DFT results

Sr$_8$V$_6$O$_{19}$ (Pmmm, no. 47), neutral $\mathrm{Vac_{V}}$ center, V-rich limit
functional: r2SCAN
ΔE$_f$: 2.7 eV

KCdAs (P4/nmm, no. 129), neutral $\mathrm{V_{Cd}}$ center, Cd-rich limit
functional: r2SCAN
ΔE$_f$: 1.6 eV